Simulation summary

According to rev-vdW-DF2, BN (P-6m2) (+2% biaxial strain in the (0001) plane) has an energy difference ΔE with respect to the unstrained lattice of 22.64 meV atom⁻¹ and a mean in-plane stress (negative in compression) of 19.62 GPa. At the PET-OMAD-S (machine-learned potential) level, ScAlIn2O6 (R3) (-4.5% uniaxial strain along [0001], other dimensions held) shows an energy difference ΔE with respect to the unstrained lattice of 16.91 meV atom⁻¹ and a uniaxial stress σ (positive in tension) of -11.06 GPa. According to rev-vdW-DF2, W2NCl8 (P-1) (-1% biaxial strain in the (001) plane) has an energy difference ΔE with respect to the unstrained lattice of 0.676 meV atom⁻¹ and a mean in-plane stress (negative in compression) of -0.250 GPa. According to CHGNet 0.3.0 (machine-learned potential), Zr2CoNiSi4 (Pm) (+1.5% biaxial strain in the (001) plane, other dimensions held) has an energy difference ΔE with respect to the unstrained lattice of 5.620 meV atom⁻¹ and a mean in-plane stress (negative in compression) of 3.911 GPa. According to MACE-MPA-0 (machine-learned potential), ordered NiGe0.5Si0.5 (Pmc2_1) (-1.2% biaxial strain in the (001) plane) has an energy difference ΔE with respect to the unstrained lattice of 2.136 meV atom⁻¹ and a mean in-plane stress (negative in compression) of -2.232 GPa. According to PBE+D3(BJ), ordered Sb2Se0.5Te2.5 (R-3m) (-0.75% biaxial strain in the (001) plane) has an energy difference ΔE with respect to the unstrained lattice of 0.822 meV atom⁻¹ and a mean in-plane stress (negative in compression) of -0.567 GPa. According to DFT (PBE), PbSi5N8 (R-3m) (+4.5% biaxial strain in the (0001) plane, other dimensions held) has an energy difference ΔE with respect to the unstrained lattice of 68.46 meV atom⁻¹ and a mean in-plane stress (negative in compression) of 23.02 GPa. At the DFT (PBE) level, Li2SrHfGe2 (P-62m) (-1.2% uniaxial strain along [11-20]) shows an energy difference ΔE with respect to the unstrained lattice of 0.836 meV atom⁻¹ and a uniaxial stress σ (positive in tension) of -1.002 GPa. According to PET-OMat-S (machine-learned potential), MnFe3B4 (Pm) (-1% biaxial strain in the (001) plane) has an energy difference ΔE with respect to the unstrained lattice of 2.270 meV atom⁻¹ and a mean in-plane stress (negative in compression) of -4.521 GPa. At the PET-OMat-S (machine-learned potential) level, an isolated sheet of SrZrTe6 (-0.75% biaxial strain in its plane) shows an energy difference ΔE with respect to the unstrained lattice of 1.518 meV atom⁻¹ and a mean in-plane 2D stress (positive = tensile) of -1.400 N/m. According to PET-MAD-S 1.6 (machine-learned potential), Pb2O3 (Cmcm) (+1% uniaxial strain along [100]) has an energy difference ΔE with respect to the unstrained lattice of 0.889 meV atom⁻¹ and a uniaxial stress σ (positive in tension) of 1.857 GPa. At the PET-MAD-S 1.6 (machine-learned potential) level, galena (PbS) (Fm-3m) (+2.4% uniaxial strain along [001]) shows an energy difference ΔE with respect to the unstrained lattice of 5.406 meV atom⁻¹ and a uniaxial stress σ (positive in tension) of 2.599 GPa. According to PET-OMAD-S (machine-learned potential), ordered In0.25Ga0.25Al0.5Sb (Pm) (-1.5% uniaxial strain along [001], other dimensions held) has an energy difference ΔE with respect to the unstrained lattice of 1.940 meV atom⁻¹ and a uniaxial stress σ (positive in tension) of -1.385 GPa. At the PET-MAD-S 1.6 (machine-learned potential) level, HfZr5N6 (P-6m2) (+3.6% biaxial strain in the (10-10) plane, other dimensions held) shows an energy difference ΔE with respect to the unstrained lattice of 54.08 meV atom⁻¹ and a mean in-plane stress (negative in compression) of 18.30 GPa. At the DFT (PBEsol) level, rutile GeO2 (-1.2% uniaxial strain along [001]) shows an energy difference ΔE with respect to the unstrained lattice of 1.881 meV atom⁻¹ and a uniaxial stress σ (positive in tension) of -5.182 GPa. According to SevenNet-0+D3(BJ) (machine-learned potential), rock salt GaN (Fm-3m) (-3% biaxial strain in the (001) plane) has an energy difference ΔE with respect to the unstrained lattice of 14.79 meV atom⁻¹ and a mean in-plane stress (negative in compression) of -8.925 GPa. According to PET-OMat-S (machine-learned potential), Mg2CdZn3O6 (Pmmm) (-1.6% biaxial strain in the (001) plane) has an energy difference ΔE with respect to the unstrained lattice of 4.958 meV atom⁻¹ and a mean in-plane stress (negative in compression) of -4.685 GPa. According to rigid-ion Morse (force field), ordered BaZr0.5Ti0.5O3 (P4mm) (+2% uniaxial strain along [100]) (remark: doubtful) has an energy difference ΔE with respect to the unstrained lattice of 4.331 meV atom⁻¹ and a uniaxial stress σ (positive in tension) of 4.993 GPa. At the PET-OMAD-S (machine-learned potential) level, NbWCN (Pmma) (-4.5% biaxial strain in the (001) plane) shows an energy difference ΔE with respect to the unstrained lattice of 81.80 meV atom⁻¹ and a mean in-plane stress (negative in compression) of -28.55 GPa. According to PET-OMat-S+D3(BJ) (machine-learned potential), ordered In0.25Ga0.75As (Cm) (-0.8% biaxial strain in the (100) plane) has an energy difference ΔE with respect to the unstrained lattice of 1.431 meV atom⁻¹ and a mean in-plane stress (negative in compression) of -1.194 GPa. According to rigid-ion Morse (force field), ZrO2 (Pca21) (-1% biaxial strain in the (100) plane) has an energy difference ΔE with respect to the unstrained lattice of 3.788 meV atom⁻¹ and a mean in-plane stress (negative in compression) of -5.361 GPa. According to PET-MAD-S 1.6+D3(BJ) (machine-learned potential), an isolated sheet of ordered W0.5Mo0.5S1.25Se0.75 (+3.6% uniaxial strain in its plane, at right angles to a shortest lattice vector, other dimensions held) has an energy difference ΔE with respect to the unstrained lattice of 15.71 meV atom⁻¹ and a uniaxial membrane stress (negative in compression) of 4.505 N/m. According to MACE-MPA-0 (machine-learned potential), CsCl-type HfOs (-2% biaxial strain in the (111) plane) has an energy difference ΔE with respect to the unstrained lattice of 18.80 meV atom⁻¹ and a mean in-plane stress (negative in compression) of -8.907 GPa. At the r2SCAN meta-GGA level, TaNbRu6 (P4/mmm) (+0.75% uniaxial strain along [100]) (remark: doubtful) shows an energy difference ΔE with respect to the unstrained lattice of 0.433 meV atom⁻¹. According to MACE-MPA-0 (machine-learned potential), LaMnSi2 (Cmcm) (+2% biaxial strain in the (010) plane, other dimensions held) has an energy difference ΔE with respect to the unstrained lattice of 8.953 meV atom⁻¹ and a mean in-plane stress (negative in compression) of 3.569 GPa. At the MACE-MPA-0 (machine-learned potential) level, BaSrZr2O6 (P4/mmm) (+5.4% shear strain between [100] and [001]) shows an energy difference ΔE with respect to the unstrained lattice of 10.01 meV atom⁻¹ and a shear stress of 3.943 GPa. According to SevenNet-0 (machine-learned potential), ordered MgS0.5Te0.5 (P3m1) (+2% biaxial strain in the (0001) plane) has an energy difference ΔE with respect to the unstrained lattice of 4.706 meV atom⁻¹ and a mean in-plane stress (negative in compression) of 1.253 GPa. According to GFN1-xTB (tight binding), Co3PtSi4 (R3) (+1.2% shear strain between [0001] and [1-100]) has an energy difference ΔE with respect to the unstrained lattice of 0.338 meV atom⁻¹ and a shear stress of 0.695 GPa. At the MACE-MPA-0 (machine-learned potential) level, InCu7O4 (P2/m) (+1% uniaxial strain along [001]) shows an energy difference ΔE with respect to the unstrained lattice of 0.140 meV atom⁻¹ and a uniaxial stress σ (positive in tension) of 0.318 GPa. At the PET-MAD-S 1.6 (machine-learned potential) level, an isolated sheet of HfTaSSe3 (+0.8% biaxial strain in its plane) shows an energy difference ΔE with respect to the unstrained lattice of 1.396 meV atom⁻¹ and a mean in-plane 2D stress (positive = tensile) of 0.728 N/m. At the DFT (PBE) level, BaAlSiH (P3m1) (-0.8% biaxial strain in the (0001) plane) (remark: doubtful: it includes the strain energy of another functional's geometry) shows an energy difference ΔE with respect to the unstrained lattice of 3.151 meV atom⁻¹. According to SevenNet-l3i5 (machine-learned potential), Ca2SnPBr3 (P4/mmm) (-0.75% uniaxial strain along [100]) has an energy difference ΔE with respect to the unstrained lattice of 0.364 meV atom⁻¹ and a uniaxial stress σ (positive in tension) of -0.534 GPa.